DFT results

At the r²SCAN on r²SCAN+rVV10 geometries level, a C atom (bonded to 3 H and C) of intact adsorbed EtCOOH on amorphous Al₂O₃ with 7.2 OH groups/nm² (coverage 0.90 per nm²) (remark: one small patch, and a learned potential made the glass; the surface is metastable, as it has a lower form) shows an initial-state Bader charge of C (no core hole) of 0.07 e, a Bader charge on core-ionised C, counting the hole's positive charge of -1.10 e and a Bader electron gain ΔN of the adsorbate in response to core ionization (overestimates the transferred charge) of 0.06.